formula; symmetry; case; functional; remark; result
gas-phase dissociative electron attachment e⁻ + InH2(NMe2) → InH(NMe2)⁻ + H; -; -; CCSD(T)//ωB97X-D3(BJ); not checked against measurements; 0 K thermochemical limit for the reaction 1.38 eV
gas-phase reaction W(SiMe3)Cl5 → WCl5 + SiMe3; -; -; a collision-limit estimate on ωB97M(2)//PBE0-D3(BJ); "not checked against measurements; spin-orbit coupling is treated only roughly"; "log10 of an upper bound on the high-pressure rate constant in s⁻¹ at 200 °C 2.0; log10 of an upper bound on the high-pressure rate constant in s⁻¹ at 300 °C 5.0; log10 of an upper bound on the high-pressure rate constant in s⁻¹ at 400 °C 7.0"
bare Ir(111); -; "C atom (in C14H17Ru; bonded to H and C, and to 2 Ir of the surface) of reacted Ru(EtCp)2 (split into C14H17Ru (on Ir) and H (on Ir)), coverage 0.98 per nm²"; PBEsol ΔSCF on r2SCAN+rVV10 geometries; "not checked against measurements; other products may be lower"; C 1s core-level shift (CLS), vacuum-aligned by adding the adsorbate-free surface's work function, referenced to C bonded to H, 2 C and Ru in an isolated Ru(EtCp)2 molecule (heavy-neighbour distances 1.43, 1.43 and 2.18 Å) -0.39 eV
diamond cubic Si; Fd-3m; Mn on Si's site, net spin 4 μB at charge -1 and 5 μB at charge -2; DFT-HSE06; -; "double acceptor level (-/2-) above Ev 0.99 eV; double acceptor level (-/2-) below Ec 0.15 eV"
cyclo[C(CHCH2)CHCHCHCH]* + O* → cyclo[C(CHCH)CHCHCHCH]* + OH* on Ru(10-11); -; -; RPBE//rev-vdW-DF2; -; activation barrier with respect to the separately adsorbed reactants 1.43 eV
bare α-Al2O3(0001); -; I atom (bonded to Si, and to Al of the surface) of intact adsorbed SiH2I2, coverage 0.73 per nm²; r2SCAN on r2SCAN+rVV10 geometries; at best metastable, as a reacted form is lower; "ground-state QTAIM charge of I -0.52 e; q_Bader(I) with the core hole (hole charge included) 0.10 e; number of electrons gained by the adsorbate on core-hole formation from Bader analysis, which overestimates the charge transfer 0.20"
amorphous InGaZnO4 with a low mass density of 5.53 g cm⁻³; -; "O atom (bonded to 2 Ga; to 2 Ga and 1 Zn without the defect; 3.78 Å from the defect) at interstitial H (charge -1; as a hydroxyl; nearest metals Ga at 2.4 Å, In at 2.8 Å, In at 2.8 Å, Ga at 2.9 Å and Zn at 2.9 Å)"; DFT-r2SCAN; "not checked against measurements; a learned potential made the glass; it may ionize in a larger cell; metals trap two of the electrons, and in HSE06 such forms are almost never as stable as charge +1; includes a lasting rearrangement of the glass; without the cell's charged background, about 0.2 eV higher per unit of positive charge; with the core hole its sign may differ"; "O 1s BE shift (initial state only) vs. mean O BE of the defect-free film -0.58 eV; initial-state ΔBE(O 1s) vs. the same atom without the defect -0.58 eV"
Cu(dmap)2 + H → Cu(CH3N(CH2)CH2CH(CH3)O)(dmap) + H2 abstraction channel in the gas phase; -; dmap: 1-dimethylamino-2-propoxide; PW6B95-D3(BJ)//ωB97X-D3(BJ); "the same calculation in ωB97M-V missed its lab check on activation energies; spin-contaminated"; activation enthalpy at 298 K relative to the separated reactants on the singlet surface 11.1 kJ mol⁻¹
trivalent Si center back-bonded to two Si atoms and one O atom near the Si(001)/SiO2 interface; -; 1.2 Å into the Si from interface 1, total charge 0, reaction: Si-H + H′2 → Si-H′ + HH′; DFT-r2SCAN; "one path at one site in one model; the same calculation in HSE06 missed its lab check"; "Ea,fwd 2.07 eV; reverse barrier 1.45 eV; total-energy change from initial to final state 0.62 eV"
free pair of neutral calcium and rhenium atoms; -; lowest electronic state found, relative to the separated-atom limit; scalar-relativistic Hartree-Fock; "not checked against measurements; lacks spin-orbit coupling, which matters here"; "interatomic potential energy U(r) at r = 1 Å 147.8 eV; interatomic potential energy U(r) at r = 1.1 Å 95.91 eV; interatomic potential energy U(r) at r = 1.2 Å 63.87 eV; interatomic potential energy U(r) at r = 1.3 Å 42.89 eV; interatomic potential energy U(r) at r = 1.4 Å 29.15 eV; interatomic potential energy U(r) at r = 1.5 Å 20.26 eV"
amorphous In-Ga oxide (In:Ga = 1:1); -; "In atom (neighbours O at 2.07, 2.12, 2.15, 2.20 and 2.34 Å; nearest metal Ga at 2.93 Å; 2.23 Å from the defect) at an O vacancy (charge +1; the missing O was bonded to 3 In and 1 Ga; nearest metals In at 2.1 Å, In at 2.2 Å, In at 2.5 Å, Ga at 3.2 Å and Ga at 3.2 Å)"; HSE06 on r2SCAN geometries; "not checked against measurements; a learned potential made the glass; this method's Ga and In couplings were 30 to 70% too small in two measured radicals; the isotropic part lacks core polarization; this form is never the stable one in HSE06"; "¹¹⁵In Fermi contact hyperfine coupling 829 MHz; smallest-magnitude principal value of the ¹¹⁵In hyperfine tensor 799 MHz; principal ¹¹⁵In hyperfine coupling constant of intermediate magnitude 802 MHz; A_max(¹¹⁵In) (hyperfine principal value of largest magnitude) 885 MHz"
RhAl (rhodium aluminide); Pm-3m, cubic; Ti dopant on a Rh site; RPBE; it's magnetic in only some functionals; on-site magnetic moment of the Ti point defect, component along the net moment of the supercell 0.99 Bohr magnetons